PBE predicts that the (001) facet of anti-rutile Ti2N (slab thickness = 4.6 Å) has a work function φ of 3.47 eV.

In the lab, Ag (Fm-3m) shows a work function of 4.52 eV. PBE gives the (0001) facet of 4H-Ag in P63/mmc, hexagonal (slab thickness = 16.7 Å) a work function φ of 4.39 eV.